{"compound": "thermal ALD recipe for Rh on Rh(111) (Rh(Me-amd)(CO)₂ pulse, purge, SiH₄ pulse, purge)", "system": "doses: 10 Pa for 2 s then 100 Pa for 10 s, with 5 s purges, Me-amd: N,N'-dimethylacetamidinate", "method": "a mean-field microkinetic model on optB88-vdW//rev-vdW-DF2 (worse than guessing on published processes)", "remark": "this model missed its lab check; the model has no sink for the precursor's carbon, so any that stays limits growth; no growth of Rh, with solid Si favoured; that may be false, as this functional puts deposition too far uphill", "net Rh loading per cycle at T = 100 °C [atoms/nm²]": 0.00, "net Rh loading per cycle at T = 200 °C [atoms/nm²]": 0.010}